Computed values

- FeB-type HfSi (Pnma), (011) top surface, current along [01-1], single crystal with fully diffuse surfaces: r2SCAN + a Boltzmann size-effect model (remark: not checked against measurements; its bulk resistivity comes from a calculation that missed its lab check) resistivity of a 5 nm wide square wire at 295 K 82.3 uOhm cm, resistivity of a 10 nm wide square wire at 295 K 50.0 uOhm cm, resistivity of a 20 nm wide square wire at 295 K 33.5 uOhm cm
- CaAg2Ge2 (I4/mmm), (001) top surface, current along [100], single crystal with fully diffuse surfaces: r2SCAN + a Boltzmann size-effect model (remark: not checked against measurements; its bulk resistivity comes from a calculation that missed its lab check) resistivity of a 5 nm wide square wire at 295 K 50.5 uOhm cm, resistivity of a 10 nm wide square wire at 295 K 31.9 uOhm cm, resistivity of a 20 nm wide square wire at 295 K 22.5 uOhm cm
- Y₂Rh₃Ge (No. 166), (0001) surface orientation, [112̄0] transport direction, no grain boundaries, purely diffuse surface scattering: r2SCAN + a Boltzmann size-effect model (remark: not checked against measurements; its bulk resistivity comes from a calculation that missed its lab check) resistivity of a 5 nm wide square wire at 295 K 86.5 uOhm cm, resistivity of a 10 nm wide square wire at 295 K 62.0 uOhm cm, resistivity of a 20 nm wide square wire at 295 K 50.2 uOhm cm
- hcp Mg, orientation-averaged, single crystal, diffuse surface scattering (p = 0): r2SCAN + a Boltzmann size-effect model (remark: not checked against measurements) resistivity of a 5 nm wide square wire at 295 K 24.6 uOhm cm, resistivity of a 10 nm wide square wire at 295 K 14.4 uOhm cm, resistivity of a 20 nm wide square wire at 295 K 9.22 uOhm cm, resistivity of a 50 nm wide square wire at 295 K 6.03 uOhm cm
- D022 Al₃Ta, Al3Ti-type (D0_22) monocrystal with (101) top facet, current flow along [010], zero surface specularity: r2SCAN + a Boltzmann size-effect model (remark: not checked against measurements; its bulk resistivity comes from a calculation that missed its lab check) resistivity of a 5 nm wide square wire at 295 K 143 uOhm cm, resistivity of a 10 nm wide square wire at 295 K 85.5 uOhm cm, resistivity of a 20 nm wide square wire at 295 K 55.3 uOhm cm
- fcc Li, single-crystalline, (001) top surface, in-plane current with I ⟂ [110], specularity parameter p = 0 at all surfaces: r2SCAN + a Boltzmann size-effect model (remark: not checked against measurements) resistivity of a 5 nm wide square wire at 295 K 26.5 uOhm cm, resistivity of a 10 nm wide square wire at 295 K 17.8 uOhm cm, resistivity of a 20 nm wide square wire at 295 K 13.3 uOhm cm
- V₂AlC MAX phase (No. 194), orientation-averaged, single crystal, diffuse surface scattering (p = 0): r2SCAN + a Boltzmann size-effect model (remark: not checked against measurements; its bulk resistivity comes from a calculation that missed its lab check) resistivity of a 5 nm wide square wire at 295 K 66.1 uOhm cm, resistivity of a 10 nm wide square wire at 295 K 47.4 uOhm cm, resistivity of a 20 nm wide square wire at 295 K 38.0 uOhm cm, resistivity of a 50 nm wide square wire at 295 K 32.6 uOhm cm
- face-centered tetragonal In, orientation-averaged, single crystal, diffuse surface scattering (p = 0): r2SCAN + spin-orbit coupling + a Boltzmann size-effect model (remark: not checked against measurements) resistivity of a 5 nm wide square wire at 295 K 25.5 uOhm cm, resistivity of a 10 nm wide square wire at 295 K 17.7 uOhm cm, resistivity of a 20 nm wide square wire at 295 K 13.9 uOhm cm, resistivity of a 50 nm wide square wire at 295 K 11.8 uOhm cm